Formula & Symmetry & System & Functional & Distance from manganese to the furthest atom in its first coordination sphere [Å] & Mean transverse normal strain [%] \\
\hline
intermetallic TaMnFe & Amm2, No. 38 & uniaxial [100] strain of -3% & GGA-PBEsol & 2.463 & 0.915 \\